When InGa3S2Te4 (P1) is calculated with PET-OMat-S (machine-learned potential), the polycrystalline shear wave velocity is 1.757 km s⁻¹ and the Debye temperature Θ_D from the average sound velocity is 182.9 K.